At the r²SCAN level, orthorhombic Ge2Ni5Zn4 [Immm] shows a shear modulus of 46 GPa and a Young's modulus of 127 GPa.
At the r²SCAN+rVV10 level, orthorhombic CdCsSe3Y [Cmcm] shows a shear modulus of 18 GPa and a Young's modulus of 44 GPa.
According to r²SCAN, orthorhombic Li11N36Ti24 [Pmmm] has a shear modulus of 148 GPa and a Young's modulus of 362 GPa.
According to r²SCAN, cubic AlMn2W [Fm-3m] has a shear modulus of 80 GPa and a Young's modulus of 204 GPa.
According to r²SCAN, tetragonal Ca2MgP3Pt7 [I-4m2] has a shear modulus of 58 GPa and a Young's modulus of 154 GPa.
According to r²SCAN, monoclinic AgBa2O8P2 [C2/m] has a shear modulus of 24 GPa and a Young's modulus of 64 GPa.
According to r²SCAN, orthorhombic BFeNi [Fmmm] has a shear modulus of 117 GPa and a Young's modulus of 302 GPa.
According to r²SCAN+rVV10, orthorhombic CuRbSe [Cmcm] has a shear modulus of 8 GPa and a Young's modulus of 21 GPa.
According to r²SCAN, Rb7InBr4F4 [R3m] has a shear modulus of 9 GPa and a Young's modulus of 22 GPa.
At the r²SCAN level, rhombohedral dinickel trioxide (Ni2O3) [R-3c] shows a shear modulus of 86 GPa and a Young's modulus of 229 GPa.
At the r²SCAN level, tetragonal GeO8TiZr2 [I-42m] shows a shear modulus of 85 GPa and a Young's modulus of 228 GPa.
According to r²SCAN, orthorhombic CoGaLa [Pnma] has a shear modulus of 40 GPa and a Young's modulus of 98 GPa.
According to r²SCAN, tetragonal LuSiTi [P4/nmm] has a shear modulus of 64 GPa and a Young's modulus of 159 GPa.
At the r²SCAN+rVV10 level, orthorhombic ordered ZnSn0.5Si0.5N2 [Pna2_1] shows a shear modulus of 92 GPa and a Young's modulus of 236 GPa.
According to r²SCAN+rVV10, orthorhombic CuLiNiSb2Zn [I2_12_12_1] has a shear modulus of 37 GPa and a Young's modulus of 98 GPa.
According to r²SCAN, tetragonal ordered Mg0.2Zn0.8Co2Si [I4/m] has a shear modulus of 103 GPa and a Young's modulus of 265 GPa.
According to r²SCAN, tetragonal AlFe4Si3 [P4/mmm] has a shear modulus of 166 GPa and a Young's modulus of 410 GPa.
At the r²SCAN+U level, TiVSbO6 [Pca21] shows a shear modulus of 102 GPa and a Young's modulus of 265 GPa.
At the r²SCAN+U level, CoGeTeO6 [P42nm] shows a shear modulus of 108 GPa and a Young's modulus of 275 GPa.
At the r²SCAN level, rhombohedral HfLaN2 [R-3m] shows a shear modulus of 125 GPa and a Young's modulus of 309 GPa.
At the r²SCAN+rVV10 level, La2PbBi [Cmcm] shows a shear modulus of 27 GPa and a Young's modulus of 69 GPa.
At the r²SCAN level, AgZnF4 [P21/c] shows a shear modulus of 23 GPa and a Young's modulus of 61 GPa.
At the r²SCAN+rVV10 level, rhombohedral InSbSe3 [R-3] shows a shear modulus of 16 GPa and a Young's modulus of 45 GPa.
At the r²SCAN+D4 level, triclinic As4B4S7 [P-1] shows a shear modulus of 18 GPa and a Young's modulus of 45 GPa.